{"formula": "YSi2TaO8", "sg": "I-4", "case": "neutral O vacancy (site 2 of 2), 24-atom cell, from the pure elements", "xc": "r2SCAN", "formation energy [eV]": 5.92}
{"formula": "titanium tantalum molybdenum silicide (TiTaMo2Si8)", "sg": "C222, no. 21", "case": "neutral Mo vacancy, 24-atom cell, μ_i = μ_i(pure element)", "xc": "AM05", "remark": "doubtful: it includes the strain energy of another functional's geometry", "formation energy [eV]": 3.19}
{"formula": "Bi4Te2Se", "sg": "R-3m", "case": "neutral Se vacancy, 28-atom cell, from the pure elements", "xc": "LDA", "remark": "doubtful: it includes the strain energy of another functional's geometry", "formation energy [eV]": 2.07}
{"formula": "CdHg3Se4", "sg": "P-42m", "case": "neutral Hg vacancy (site 2 of 2), under -0.5% of biaxial strain in the (001) plane, 32-atom cell, from the pure elements", "xc": "r2SCAN", "remark": "doubtful: it includes the strain energy of another functional's geometry", "formation energy [eV]": 1.95}
{"formula": "NbWS2Te2", "sg": "P3m1, no. 156", "case": "neutral Te vacancy (next to 3 Nb), 24-atom cell, μ_i = μ_i(pure element)", "xc": "PBE+D3(BJ)", "formation energy [eV]": 1.71}
{"formula": "α-HfNBr", "case": "neutral Hf vacancy, 24-atom cell, μ_i = μ_i(pure element)", "xc": "optB88-vdW", "remark": "doubtful: it includes the strain energy of another functional's geometry", "formation energy [eV]": 11.96}
{"formula": "tetragonal gamma-LiAlO2", "case": "neutral O interstitial, 32-atom cell, μ_i = μ_i(pure element)", "xc": "r2SCAN", "formation energy [eV]": 1.70}
{"formula": "cubic perovskite BaZrO3", "case": "neutral interstitial Li, 40-atom cell, μ_i = μ_i(pure element)", "xc": "SevenNet-l3i5+D3(BJ) (machine-learned potential)", "formation energy [eV]": 0.58}